| Formula | System | Theory | Remark | Result |
|---|---|---|---|---|
| amorphous HfO2 surface at a coverage of 6.7 F atoms per nm² | Cl atom (bonded to Si, and to Hf of the surface) of intact adsorbed SiCl4, coverage 0.84 per nm² | r2SCAN ΔSCF on r2SCAN+rVV10 geometries | its lab check passed, but had no case like this; one small patch, and a learned potential made the glass; the surface is metastable, as it has a lower form; at best metastable, as a reacted form is lower | Cl 2p3/2 core ionization energy (relative to the vacuum level of the surface with no adsorbate, calibrated using one experimental peak) 206.67 eV |
| amorphous SiO2 containing 1.4 free OH per nm² | ligand transfer O* + PF5 → O-PF4* + F*, which hands F to a top Si atom (originally bonded to 4 O), 1.45 nm² cell | RPBE//r2SCAN+rVV10 | not checked against measurements; one patch of a glass that a learned potential made; the site is in a strained three-membered ring; the surface is metastable, as it has a lower form | adsorption energy E_ads prior to reaction, with negative values for exothermic adsorption 0.31 eV |